formula & system & theory & remark & enthalpy change from the free reactants at 298 K [kJ mol⁻¹] \\
\hline
entrance-channel complex of the gas-phase Sn(CH$_3$)Cl$_3$ + Al(CH$_3$)$_3$ → Sn(CH$_3$)$_2$Cl$_2$ + Al(CH$_3$)$_2$Cl exchange reaction & 2S+1 = 1 & PBE0-D3(BJ)//ωB97X-D3(BJ) & not checked against measurements & -33.3 \\
reactant complex of the gas-phase reaction Hf(CH3)2Cp2 + HOSiH2OSiH2OH → Hf(OSiH2OSiH2OH)(CH3)Cp2 + CH4 & singlet; path: direct proton transfer from the second OH; second reactant: a molecular model of a pair of neighbouring silanols; surface modeled: silica & r2SCAN-D4//ωB97X-D3(BJ) & not checked against measurements & -27.4 \\